Simulation summary

* Ta6Ga2Ge9As (C2): r²SCAN bulk elastic modulus 163 GPa